Simulation summary

With PBEsol on rescaled r²SCAN geometries, we obtain for a freestanding 0.18-nm-thick (100)-oriented thin film of Cu [Fm-3m] (1 ML, T = 300 K, I ∥ [001]) (remark: not checked against measurements) a ballistic conductance per unit width of 3.19 G₀/nm, a ballistic conductance normalised to cross-sectional area of 1.39 ×10¹⁵ S/m², a ballistic G/A as a fraction of the bulk value of 1.24 and a fraction of bulk conductivity at the same constant scattering time of 1.32. With r²SCAN-D4//ωB97X-D3(BJ), we obtain for the gas-phase dissociative ionization e⁻ + Zn(allyl)Me → ZnMe + allyl⁺ + 2 e⁻ (remark: not checked against measurements) a thermodynamic threshold energy at 0 K of 10.50 eV. With a collision-limit estimate on CCSD(T)//PBE0-D3(BJ), we obtain for the gas-phase reaction La(NHMe)3 → La(NHMe)2 + NHMe (remark: not checked against measurements) a log10 of the upper-bound first-order rate constant (s⁻¹) in the high-pressure limit at 200 °C of -19.7, a log10 of the upper-bound first-order rate constant (s⁻¹) in the high-pressure limit at 300 °C of -12.8 and a log10 of the upper-bound first-order rate constant (s⁻¹) in the high-pressure limit at 400 °C of -8.1. Calculations on a phosphorus interstitial defect (P_i) in Al1 Ru1 [Pm-3m] (most stable position, P coordination: 2 Al + 4 Ru, P precursor: PH3, by-product: H2) with RPBE on rescaled r²SCAN geometries (remark: not checked against measurements) yield a solution energy without ZPE correction of 2.81 eV and a heat of solution with the ZPE correction calculated in r2SCAN of 2.67 eV. Calculations on an H atom (neighbours Zn at 1.77 Å (which has 4 O), Ga at 2.09 Å (4 O); nearest O at 2.22 and 2.26 Å) with the most spin in its sphere at interstitial H (charge 0; as H on metal; nearest metals Zn at 1.8 Å, Ga at 2.1 Å, Ga at 2.4 Å, Ga at 2.6 Å and Ga at 3.3 Å) in melt-quenched amorphous InGaZnO4 (quench rate 3 K/ps) with HSE06 on r²SCAN geometries (remark: a learned potential made the glass; the structure isn't a minimum in HSE06; this form is never the stable one in HSE06) yield a s-projected atomic spin population (PAW sphere) of 0.271 electrons. Calculations on a vacant O site near the interface of SiO2 on the (001) surface of Si0.75Ge0.25 strained to Si (0.1 Å into the amorphous SiO2 from interface 1, total charge 0, reaction: Si-Si + HF → Si-F + H-Si) with HISS (remark: one path at one site in one model; not checked against measurements) yield an energy of the reaction-path starting point relative to the neutral site and HF at infinite separation of 0.02 eV, a TS energy referenced to the separated reactants, neutral site and gas-phase HF of 1.86 eV and an energy of the final state with respect to the neutral site plus free HF of -1.46 eV. With rev-vdW-DF2//r²SCAN+rVV10, we obtain for the reaction HfCp2Cl2 → Hf(C5H5)2Cl* + Cl* (HfCp2Cl2 = dichlorobis(cyclopentadienyl)hafnium) at a full inhibitor layer of aniline (bound by aniline → C6H6N* + ½ H2; 1.9 per nm²), less one molecule per cell, on bare Ru(0001) (1.57 nm² cell) (remark: not checked against measurements) a reaction energy to the adsorbed products, relative to the separated reactants of -1.63 eV. With LAK, we obtain for NaCl-type ZrAs (r²SCAN geometry) (remark: the lattice has imaginary phonons at 295 K in one or more functionals) a ⟨vF⟩ of 8.01 ×10⁵ m/s. With BEEF-vdW on rev-vdW-DF2 geometries, we obtain for an ordered monolayer of the phosphonic acid C8H19O3P (R-PO(OH)2 → RPO3H* + ½ H2, R = octyl) on clean Ag(111) single-crystal surface (remark: not checked against measurements; a small difference, which magnifies errors) an incremental reaction energy per added molecule (3.47 → 3.97 nm⁻², negative if exothermic) of -1.4 eV and an incremental reaction energy per added molecule (3.97 → 4.63 nm⁻², negative if exothermic) of -0.1 eV. Calculations on orthorhombic Pca2₁ ZrO2 ((001) film, biaxial in-plane strain of -2%) with r²SCAN+rVV10 yield a cell volume per cation of 33.00 Å³, an average anion off-centring along the polar direction, relative to the fluorite sites of 0.306 Å and a mean biaxial stress (tension positive) of -9.9 GPa. Calculations on an isolated pair of neutral Be and Co atoms (lowest electronic state found, spin-unrestricted) with scalar-relativistic r²SCAN yield an excess of α over β electrons at an interatomic distance of 0.8 Å of 1, an excess of α over β electrons at an interatomic distance of 0.9 Å of 1, an excess of α over β electrons at an interatomic distance of 1 Å of 1, an excess of α over β electrons at an interatomic distance of 1.1 Å of 1, an excess of α over β electrons at an interatomic distance of 1.2 Å of 1 and an excess of α over β electrons at an interatomic distance of 1.3 Å of 1. Calculations on off-center H on the Al site in Al3 Nb1 [I4/mmm] (D0_22-ordered, aluminum site at Wyckoff 2b) with RPBE + defect scattering theory (remark: not checked against measurements; only the initial slope, as a whole at.% may add far less; may not be converged with the cell's size) yield an average residual resistivity per at.% over crystal directions, dilute limit of 75.2 μΩ cm per at.%. Calculations on gaseous SnH3(NHtBu) (name: (tert-butylamido)trihydridotin) with ωB97X-D3(BJ) yield a ZPVE of 4.341 eV. Calculations on gaseous RuOI (name: iodooxoruthenium) with binary-encounter-Bethe (BEB) theory on Hartree-Fock orbitals with an ωB97M-V threshold (remark: not checked against measurements; its ionization threshold is unsure; Hartree-Fock's electronic state may differ from DFT's; a ground state's spin is unsure) yield a Maxwellian electron-impact ionization rate coefficient at Te = 2 eV of 5.5e-16 m³/s, a Maxwellian electron-impact ionization rate coefficient at Te = 3 eV of 3.8e-15 m³/s, a Maxwellian electron-impact ionization rate coefficient at Te = 5 eV of 2.1e-14 m³/s and a Maxwellian electron-impact ionization rate coefficient at Te = 10 eV of 9.1e-14 m³/s. Calculations on N(CH3)2 adsorbed on N/Ti-terminated TiN(100) with optB88-vdW//rev-vdW-DF2 (remark: the same calculation in rev-vdW-DF2 missed its lab check) yield a formation energy relative to CH4(g), NH3(g) and H2(g) of 1.10 eV. Calculations on Si(nPr)Cl3 adsorbed on α-cristobalite SiO2(101) with 2.4 OSiMe3 and 2.4 OH per nm² (coverage 0.61 × 10¹⁴ cm⁻², molecular state) with r²SCAN+rVV10 (remark: one of several forms of this termination) yield a net Bader charge of the adsorbate of 0.00 e and a vacuum-level change caused by the adsorbate of 0.38 eV. With r²SCAN+rVV10, we obtain for a substrate-free film of 7 cation layers cut parallel to (11-20) from a wurtzite-type GaN crystal (P63mc) (unpassivated) (remark: not checked against measurements) a surface energy γ (mean of both faces) of 2.19 J m-2, an E_rel (ref. bulk WZ, P63mc) of 559.1 meV per cation and an absolute electrostatic potential energy difference between the vacuum regions on either side of the slab of 0.00 eV. With r²SCAN+rVV10, we obtain for rock salt Al0.67Sc0.33N with Mg on 12.5% of the cation sites and compensating vacancies on 4.17% of the N sites (stress-free, one quasi-random Al26Sc16Mg6N46 cell) (remark: not checked against measurements) a unit-cell dimension a of 4.263 Å. Calculations on the reaction CNH2* → NH2* + C* on Si-terminated tetragonal WSi2(112) with optB88-vdW//rev-vdW-DF2 (remark: the same calculation in rev-vdW-DF2 missed its lab check; the surface itself rearranges) yield an energy barrier for the surface reaction from the adsorbed initial state of 0.89 eV. Calculations on wurtzite-type Al0.67Sc0.33N with lanthanum substituted on 8.33% of the cation sites (σ = 0, single SQS configuration, Al28Sc16La4N48) with r²SCAN+rVV10 (remark: this method missed its lab check) yield a square of the thickness-mode electromechanical coupling factor kt of 16.7 %. With transition-state theory on rev-vdW-DF2//r²SCAN+rVV10, we obtain for the reaction N-H* + Mo(MeCp)(CO)2(NO) → N-Mo(CO)2(NO)* + MeCpH (Mo(MeCp)(CO)2(NO) = dicarbonyl(methylcyclopentadienyl)(nitrosyl)molybdenum) at a full inhibitor layer of acetylacetone (enol) (bound by Hacac + NH2* → C5H7O2* + NH3; 3.4 per nm²) on amorphous Si3N4 film surface with NH2 and NH site densities of 4.3 and 4.3 nm⁻², respectively (1.16 nm² supercell, gas pressure 10 Pa) (remark: not checked against measurements; from a constrained structure, not a true saddle; its edge-sharing tetrahedra may be unusually reactive; one patch of a glass that a learned potential made; the final products' energy is unknown; the slab has a lower form; with estimated vibrations) a log10(r_net / s⁻¹) per site at 150 °C, competing reactions neglected of -65.1, a log10(r_net / s⁻¹) per site at 250 °C, competing reactions neglected of -53.1 and a log10(r_net / s⁻¹) per site at 350 °C, competing reactions neglected of -44.9. With B3LYP-D4/C-PCM, we obtain for the first transition state in the aqueous cleavage of the Si-N bond of Si(NH2)3-NHSi(CH3)3 (a cluster model of SiCN) by acid hydrolysis with H3O⁺ (3 further explicit waters, etchant at 1 mol/L, associative path; at this point: Si-O forms) a distance between the central Si and the leaving N of 1.707 Å, an imag. freq. (abs. value) of 74 cm-1, a Si···O distance for the bond being formed of 2.251 Å and an angle between the forming bond and the leaving-group bond of 89 degrees. With scalar-relativistic r²SCAN, we obtain for the isolated neutral H–Zn diatomic system (lowest-lying electronic state obtained) an energy of the HOMO with the atoms 0.6 Å apart of -3.57 eV, an energy of the HOMO with the atoms 0.7 Å apart of -3.71 eV, an energy of the HOMO with the atoms 0.8 Å apart of -3.87 eV, an energy of the HOMO with the atoms 0.9 Å apart of -4.03 eV, an energy of the HOMO with the atoms 1 Å apart of -4.17 eV and an energy of the HOMO with the atoms 1.1 Å apart of -4.31 eV. Calculations on the gas-phase dissociation RuCp(allyl)(CO) → RuCp(allyl) + CO with PBE0-D3(BJ)//ωB97X-D3(BJ) (remark: not checked against measurements) yield a BDE(0 K) of 2.24 eV. Calculations on the gas-phase reaction CH3CH(CH3)CH2CH(CH3)CH3 → CH3CH(CH2)CH3 + CH3CHCH3 with a collision-limit estimate on ωB97M-V//PBE0-D3(BJ) with Lindemann falloff (remark: not checked against measurements) yield a log k upper limit (base 10, k in s⁻¹) at 300 °C and 100 Pa N2 of -11.6. With r²SCAN-D4/SMD//B3LYP-D4, we obtain for the Ge–O bond-breaking step in the wet etching of GeO2 (modeled by the Ge(OH)3-OGe(OH)3 cluster) by aqueous HO2⁻ with retention of the etchant's O–O bond (explicit solvation by 3 further H2O, 1 mol dm⁻³ etchant, by an associative mechanism) (remark: this method missed its lab check) a free energy of activation ΔG_act (25 °C, max. rise from reactants or any prior minimum) of 38.0 kJ/mol and a log10 of the Eyring rate constant per bond (s⁻¹) at 25 °C and 1 M etchant of 6.1. Calculations on In single atom + V_S(top) + V_S(bottom), same column, in free-standing 1H-TaS2 monolayer (at the relaxed adatom position) with rev-vdW-DF2 yield a QTAIM charge of In of 0.53 e, a Hirshfeld spin population of In, N↑ − N↓ of 0.17 μB, a total spin magnetic moment of 1.68 μB and a d_min(In–Ta) of 3.42 Å. Calculations on initially bare AlN(10-10), after replacing 3.2 N per nm² by 3 F each (0.93 nm² cell) with r²SCAN+rVV10 yield a no. of broken back bonds (whole cell) of 0.0. Calculations on the gas-phase ion-pair formation e⁻ + Si(vinyl)F → Si(vinyl)⁺ + F⁻ + e⁻ with r²SCAN-D4//ωB97X-D3(BJ) (remark: not checked against measurements) yield a thermodynamic threshold energy at 0 K of 9.78 eV. Calculations on an O atom (neighbours Ga at 1.88 Å (which has 4 O), Ga at 1.95 Å (6 O), In at 2.08 Å (5 O); H at 2.21 Å; 2.21 Å from the defect) at an O vacancy holding two H (charge +1; as two H on metals; the missing O was bonded to 1 In and 3 Ga; nearest metals Ga at 2.1 Å, Ga at 2.3 Å, In at 2.3 Å, Ga at 2.9 Å and In at 3.6 Å) in amorphous In-Ga oxide (In:Ga = 1:5) with LAK on r²SCAN geometries (remark: a learned potential made the glass; the structure isn't a minimum in HSE06; this form is never the stable one in HSE06) yield a s-projected atomic spin population (PAW sphere) of 0.004 electrons and a p-projected spin density integrated over the atomic PAW sphere of 0.100 electrons. With HSE06 ΔSCF on r²SCAN geometries, we obtain for an O atom (of a hydroxyl; neighbours Zn at 2.01 Å (which has 4 O), Ga at 2.04 Å (5 O), Zn at 2.23 Å (5 O); H at 0.987 Å; 0.99 Å from the defect) at interstitial H (charge +1; as a hydroxyl; nearest metals In at 2.5 Å, Zn at 2.5 Å, Zn at 2.5 Å, Ga at 2.7 Å and Ga at 3.0 Å) in a-In–Ga–Zn–O with cation ratio In:Ga:Zn = 3:1:2 (remark: a learned potential made the glass; without the cell's charged background, about 0.2 eV higher per unit of positive charge) an O 1s core-level binding energy shift relative to the O average in the defect-free film of 1.35 eV. With scalar-relativistic ωB97M-V, we obtain for the isolated neutral Ar–W diatomic system (most stable electronic state found within the spin-unrestricted approach) (remark: unlike r2SCAN's) an excess of α over β electrons at an interatomic distance of 1.2 Å of 0.00, an excess of α over β electrons at an interatomic distance of 2.2 Å of 4 and an excess of α over β electrons at an interatomic distance of 2.4 Å of 4.